Computed values

HSE06 hybrid DFT gives Al-site vanadium in rhombohedral aluminium trifluoride a closest vanadium–fluorine distance, charge state -1 of 2.00 angstrom and a V displacement from the ideal lattice site, charge state -1 of 0.00 angstrom.